## TiFeO3 (R3c)
PW91 results
remark: doubtful
D(E) averaged from about 0.2 eV below to about 0.2 eV above E$_F$: 0.424 states/eV per atom
spin polarisation near the Fermi level: -100 %

## RuCoNi (No. 11), +1% biaxial strain in the (100) plane
vdW-DF2 results
D(E) averaged from about 0.2 eV below to about 0.2 eV above E$_F$: 1.439 states/eV per atom
spin polarisation near the Fermi level: -15.94 %
maximum site-projected spin moment: 1.161 μ_B

## TaGaP (No. 189), +1% uniaxial strain along [0001]
PBE results
D(E) averaged from about 0.2 eV below to about 0.2 eV above E$_F$: 0.476 states/eV per atom
ΔE vs. the undeformed cell: 0.553 meV per atom
applied uniaxial stress (σ > 0 for tension): 1.134 GPa

## CoTi (No. 221), on the lattice of CoFe
WC+SOC results
remark: doubtful
D(E) averaged from about 0.2 eV below to about 0.2 eV above E$_F$: 1.223 states/eV per atom
maximum site-projected spin moment: 0.000 μ_B